Computed values

crystal & system & functional & remark & infrared intensity (per cell, field normal to the surface) [km/mol] \\
\hline
silicon (100)-(2×1) surface with one NH2 group and one hydrogen atom per dimer and the groups lined up on one side of the row & band of the antisymmetric Hf-Cl stretch of Cl bonded to Hf (mixed with the motion of the slab's own bonds; one mode per cell) at the reacting site after the step N-H* + HfCl4 → N-HfCl3* + HCl, simulation cell of 1.2 nm² & PBEsol & not checked against measurements; the product may have lower forms; less sure, as it couples to atoms that were held & 1.6 \\
amorphous SiO2 with a surface OH density of 4.1 nm⁻² & band of the antisymmetric Si-O stretch of O bonded to two Si (one mode per cell) at the reacting site before the step O-H* + O-SiCl3* → (O)2SiCl2* + HCl (earlier: SiCl4 binds at O-H and loses Cl as HCl), simulation cell of 1.5 nm² & r²SCAN+rVV10 & not checked against measurements; one small patch, and a learned potential made the glass & 200 \\